Simulation summary

compound; space group; case; method; remark; γ_surf [J m⁻²]
O₃Sc₂(0001) slab; R3̄c; 4.7 Å film; DFT-LDA; doubtful: it includes the strain energy of another functional's geometry; 1.7